DFT results

Formula; Space group; System; Theory; Mean linear thermal expansion from 300 K to 1600 K in dynamics under a potential corrected by DFT [10⁻⁶/K]
NiB; Cmcm; temperature: 1600; PET-MAD corrected by r²SCAN, by classical dynamics; 14.5